Calculated properties

film of trigonal Sb$_{2}$Te (0001) on cubic NdZn (110) | r2SCAN+rVV10 | work of separation W$_{sep}$ 1.74 J/m^2 | shortest film–substrate distance 2.64 angstrom | work function of Sb$_{2}$Te minus that of NdZn 1.06 eV
film of cubic NdZn (110) on cubic HgPo (110) | r2SCAN+rVV10 | work of separation W$_{sep}$ 2.29 J/m^2 | shortest film–substrate distance 2.69 angstrom | work function of NdZn minus that of HgPo -1.41 eV
R-3m Sb(0001) on P63/mmc Ta2AlC(0001) | r2SCAN+rVV10 | work of separation W$_{sep}$ 2.09 J/m^2 | shortest film–substrate distance 2.71 angstrom | work function of Sb minus that of Ta$_{2}$AlC -1.12 eV
bilayer Pb$_{3}$As$_{2}$Te$_{6}$ | r2SCAN+rVV10 (remark: this method failed a lab check: work of separation) | ideal work of separation 0.375 J/m^2
P63/mmc AuSn(10-10) on P21/c Pb2O3(10-1) | r2SCAN+rVV10 (remark: this method failed a lab check: work of separation) | work of separation W$_{sep}$ 1.50 J/m^2
R-3m B6P(0001) on P63/mmc MoTe2(0001) | r2SCAN+rVV10 | work of separation W$_{sep}$ 0.75 J/m^2 | shortest film–substrate distance 2.40 angstrom | dipole potential step across the interface 0.24 eV
film of monoclinic NbTe$_{2}$ (20-1) on cubic YbIn (100) | r2SCAN+rVV10 | work of separation W$_{sep}$ 1.77 J/m^2 | shortest film–substrate distance 2.95 angstrom | work function of NbTe$_{2}$ minus that of YbIn 2.18 eV
P21/m MoTe2(001) on P63/mmc VP(10-10) | r2SCAN+rVV10 | work of separation W$_{sep}$ 0.65 J/m^2 | shortest film–substrate distance 2.55 angstrom | work function of MoTe$_{2}$ minus that of VP -0.20 eV